## amorphous indium gallium zinc oxide with an atomic ratio of In:Ga:Zn = 4:1:1, O atom (bonded to 3 In at 2.04 to 2.22 Å), quenched, defect-free, sample ID 7
r2SCAN results
remark: such values missed their lab check; a learned potential made the glass
C_Q(¹⁷O): 5.07 MHz
EFG asymmetry parameter η: 0.38

## monoclinic ZrO₂, Pd-for-Zr substitution, spin state with total moment 1 μB for defect charge -1 and 0 μB for defect charge -2, metastable form of the defect at charge -1
HISS results
remark: this method missed its lab check
(-1/-2) CTL above the VBM: 2.31 eV
(-1/-2) CTL below the CBM: 3.83 eV

## polar orthorhombic (Pca21) Hf₀.₅Zr₀.₅O₂ with Cr on 18.8% of the cation sites and compensating vacancies on 4.69% of the O sites, no applied stress, one quasirandom Hf₁₃Zr₁₃Cr₆O₆₁ supercell, single-domain homogeneous reversal, Pbcm-mediated, O crossing from one side of the cation planes to the other
r2SCAN+rVV10 results
remark: an electronic state is unsure
average anion displacement during polarization switching, measured against the cations: 0.849 Å
effective charge per anion over the polarisation reversal path: -2.04 e

## polar orthorhombic (Pca21) ZrO2 with Zn on 3.12% of the cation sites and compensating vacancies on 1.56% of the O sites, (001) film at 0% biaxial strain, one quasi-random Zr31ZnO63 cell, uniform polarization reversal with oxygen crossing the cation planes, through Pbcm
PBEsol results
remark: not checked against measurements
polarisation switching barrier: 129.1 meV per formula unit
ΔE(reversed − initial), same dopant site occupancy: 0.0 meV per formula unit
spontaneous polarisation along c, taken as half the switched charge: 65.8 μC/cm2